DFT results

Crystal & Symmetry & Method & Result \\
\hline
HfNiIrGa & F-43m & DFT-r2SCAN & ε$_1$ at 633 nm 7.7; imaginary relative permittivity (2nk) at 633 nm 15 \\
PdPt & I4$_1$/amd, no. 141 & DFT-r2SCAN & Pd 4d contribution to N(E$_F$) in states per eV per Pd atom 1.00; Pt 5d contribution to N(E$_F$) in states per eV per Pt atom 1.16 \\